At the r2SCAN with semicore states level, an O atom (bonded to 2 Ga and 2 Zn at 1.90 to 2.05 Å) in a-InGaZnO (In:Ga:Zn = 3:2:1) (sample 2, generated by quenching, no defect introduced) (remark: such values missed their lab check; a learned potential made the glass) shows a ¹⁷O NMR quadrupolar coupling parameter C_Q of 2.60 MHz.

At the LAK on r2SCAN geometries level, an O atom (bonded to 3 In at 2.06 to 2.17 Å) in amorphous indium gallium oxide with an atomic In:Ga ratio of 2:1 (sample 2, generated by quenching, no defect introduced) (remark: such values missed their lab check; a learned potential made the glass) shows a ¹⁷O NMR quadrupolar coupling parameter C_Q of 4.01 MHz.